DFT results

Within r2SCAN+rVV10, a Pb monomer on Ru(0001) (remark: this method missed its lab check on metal adatoms) is found to have an adsorption energy relative to the free atom (negative = bound) of -4.344 eV.